## rhombohedral VCo2Pd (space group R-3m)
DFT (r2SCAN) results
magnitude of CQ(Pd): 96.2 MHz
highest Pd NQR frequency: 27.9 MHz

## Na2LiCuF6 (space group P21/c)
DFT (r2SCAN) results
average electron effective mass: 32.00 m_0

## trigonal LiPtIO6 (space group P-31c)
DFT (r2SCAN) results
effective mass of conduction electrons within the a–b plane: 1.8 m_0
me*[001]: 2.2 m_0

## monoclinic Y2S3 (space group C2/c)
r2SCAN+rVV10 results
ΔEf: -2.38 eV/atom
measured: Y2S3 (P21/m): formation enthalpy = -1180 kJ/mol (298 K)

## orthorhombic Sc3Mg4In (space group Immm)
DFT (r2SCAN) results
magnetic moment per atom: 0.00 Bohr magnetons per atom

## orthorhombic SmAuAs2 (space group Cmce)
DFT (r2SCAN) results
ΔEf: -0.87 eV/atom

## HfTiZnGa (space group I-4m2)
DFT (r2SCAN) results
average atomic basin volume of hafnium from Bader analysis: 16.3 Å^3
average atomic basin volume of titanium from Bader analysis: 12.3 Å^3
average atomic basin volume of zinc from Bader analysis: 17.9 Å^3
average atomic basin volume of gallium from Bader analysis: 20.2 Å^3

## triclinic C14H16CoN6O4S2 (space group P-1)
r2SCAN+rVV10 results
elastic stiffness C44: 9.3 GPa
elastic stiffness C55: 8.1 GPa
elastic stiffness C66: 9.2 GPa
elastic stiffness C14: -1.3 GPa
elastic stiffness C15: 0.6 GPa
elastic stiffness C16: 5.4 GPa

## weberite-type Y3TaO7 (space group C222_1)
DFT (r2SCAN) results
principal EFG component Vzz at the Ta site: 29.1 ×10²¹ V/m²
asymmetry parameter of the electric field gradient at Ta: 0.07
magnitude of CQ(Ta): 2227 MHz
highest Ta NQR frequency: 477 MHz

## orthorhombic CrNiAs2 (space group Pnnm)
DFT (r2SCAN) results
average atomic basin volume of chromium from Bader analysis: 10.6 Å^3
average atomic basin volume of nickel from Bader analysis: 11.6 Å^3
average atomic basin volume of arsenic from Bader analysis: 19.9 Å^3

## Th2In (space group I4/mcm)
DFT (r2SCAN) results
spectral width of the hyperbolic regime: 0.00 eV
average interband ε₂ between 800 and 2500 nm: 61

## C11H11F5O3S (space group P-1)
r2SCAN+rVV10 results
E_above_hull: 351 meV atom⁻¹
E_coh per atom: 4.61 eV/atom
density: 1.82 g/cm^3

## Fe6BC (space group Pmc21)
DFT (r2SCAN) results
average atomic basin volume of iron from Bader analysis: 10.1 Å^3
average atomic basin volume of boron from Bader analysis: 8.6 Å^3
average atomic basin volume of carbon from Bader analysis: 8.9 Å^3

## tetragonal RaGd2PdO5 (space group P4/mbm)
DFT (r2SCAN) results
oxygen 2p occupation number per atom: 5.0
VBM-referenced center of mass of the occupied O 2p partial DOS: -2.43 eV

## tetragonal Sr2Au5Al (space group I4mm)
DFT (r2SCAN) results
principal EFG component Vzz at the Sr site: 5.67 ×10²¹ V/m²
asymmetry parameter of the electric field gradient at Sr: 0.28
magnitude of CQ(Sr): 41.8 MHz
highest Sr NQR frequency: 6.93 MHz
principal EFG component Vzz at the Al site: 1.55 ×10²¹ V/m²
asymmetry parameter of the electric field gradient at Al: 0.00

## tetragonal CoPt9Zn2 (space group P4/mmm)
DFT (r2SCAN) results
ρλ along the worst axis: 13.3 ×10⁻¹⁶ Ω m²

## Sr2YAgSe4 (space group P2/m)
r2SCAN+rVV10 results
average Ag Bader charge: 0.41 e
average Sr Bader charge: 1.49 e
average Y Bader charge: 1.98 e
average Se Bader charge: -1.34 e

## CsK2PtO2 (space group Pnnm)
hybrid DFT (HSE06) results
theoretical minimum vertical gap between the valence and conduction bands: 1.69 eV

## tetragonal CaB2C (space group P4_2/mbc)
DFT (r2SCAN) results
ΔEf: -0.35 eV/atom

## Ta2CrB6 (space group P6/mmm)
DFT (r2SCAN) results
imaginary part of the interband dielectric function at 0.5 eV: 63
imaginary part of the interband dielectric function at 0.75 eV: 55
imaginary part of the interband dielectric function at 1 eV: 44
imaginary part of the interband dielectric function at 1.25 eV: 37
imaginary part of the interband dielectric function at 1.5 eV: 33
imaginary part of the interband dielectric function at 2 eV: 21

## monoclinic ordered Cs1.5Rb0.5ZnGe (space group Pm)
DFT (r2SCAN) results
cesium 5p occupation number per atom: 6.0
VBM-referenced center of mass of the occupied Cs 5p partial DOS: -10.38 eV
rubidium 4p occupation number per atom: 6.0
VBM-referenced center of mass of the occupied Rb 4p partial DOS: -12.94 eV
zinc 3d occupation number per atom: 10
VBM-referenced center of mass of the occupied Zn 3d partial DOS: -7.10 eV

## monoclinic Ba2CuAsO (space group P2_1/m)
r2SCAN+rVV10 results
average electron effective mass: 0.62 m_0

## monoclinic Mg2NbPd8 (space group C2/m)
DFT (r2SCAN) results
niobium 4d occupation number per atom: 3.9
centre of gravity of the occupied Nb 4d states with respect to the Fermi energy: -3.13 eV
palladium 4d occupation number per atom: 9.4
centre of gravity of the occupied Pd 4d states with respect to the Fermi energy: -2.96 eV

## Y6ZnS4 (space group Cmcm)
DFT (r2SCAN) results
volume-normalized absorption cross section of a small nanosphere in water (400–700 nm): 34 μm²/μm³
volume-normalized absorption cross section of a small nanosphere in water (700–1350 nm): 7.3 μm²/μm³